Simulation summary

crystal & space group & case & method & remark & substitution energy [eV] \\
\hline
trigonal AlB$_2$P$_3$ & P3m1 & Pb-for-Al substitution, substituted fraction x = 1/4 & optB88-vdW & doubtful: it includes the strain energy of another functional's geometry & 3.88 \\
β-V$_2$H & C2/m & Cr-for-vanadium substitution, substituted fraction x = 1/24 & SevenNet-l3i5 (machine-learned potential) & - & 0.07 \\
orthorhombic W$_3$MoGeSi$_7$ & Amm2 & Ti-for-W substitution (next to 10 Si), substituted fraction x = 1/6 & DFT (PBEsol) & doubtful: it includes the strain energy of another functional's geometry & -0.56 \\
rhombohedral La$_2$Zn$_{17}$ & R-3m & Ca-for-La substitution, substituted fraction x = 1/4 & DFT (PBEsol) & - & 0.87 \\